Computed values

According to HSE06, Mg4Pb4Te3SSe4 in #1 has a computed smallest direct gap of 1.143 eV.

According to r2SCAN, TlBr2I in #194 has a computed smallest direct gap of 2.033 eV.

According to PBEsol, Ge2SnS2Te in P-3m1 (remark: doubtful: the gap is so narrow that the bands may be crossed or inverted) has a computed smallest direct gap of 0.058 eV.

At the B3LYP level, Hg2Cd4S3Se3 in #156 (+0.8% biaxial strain in the (0001) plane) shows a computed smallest direct gap of 1.228 eV.

At the mBEEF level, Ga7AlTe2Se6 in #156 (at 6 GPa) shows a computed smallest direct gap of 1.461 eV.

According to r2SCAN+D3(BJ), tetrafluorobenzene (C6H2F4) in #14 has a computed smallest direct gap of 4.418 eV.

According to HSE06, BaLa2CdS5 in #140 (on the lattice of BaLa2ZnS5) has a computed smallest direct gap of 1.994 eV.

At the TPSSh level, wurtzite GaAs in P63mc (+5.4% shear strain between [0001] and [1-100]) shows a computed smallest direct gap of 1.053 eV and a median energy of the optical transitions of 4.381 eV. Experimentally, unstrained GaAs (F-43m) has a band gap of 1.42 eV (300 K, bulk).

At the rev-vdW-DF2 level, magnesium metastannate (MgSnO3) in #99 (on the lattice of MgTiO3) shows a computed smallest direct gap of 1.760 eV.

According to HSE06+D3(BJ), C3H6N8 in #2 (at 2 GPa) has a computed smallest direct gap of 5.281 eV.

At the PBEsol level, Sc2TaPO8 in #65 (at 6 GPa) shows a computed smallest direct gap of 1.389 eV.

At the HSE06 level, Al4SiO8 in #12 (-1.2% biaxial strain in the (001) plane) shows a computed smallest direct gap of 6.911 eV, an energy relative to the unstrained cell of 3.921 meV/atom and a mean in-plane stress, positive in tension of -5.166 GPa. Experiment gives unstrained Al4SiO8 (mullite, Pbam) a band gap of 7.7 eV (single crystal, 2:1-mullite).